At the PBEsol level, CdZnSnSe4 (space group I-4, No. 82) ((001)-plane biaxial strain: +2%, cell clamped out of plane) shows an energy relative to the unstrained cell of 4.582 meV/atom and a mean in-plane stress, positive in tension of 1.325 GPa.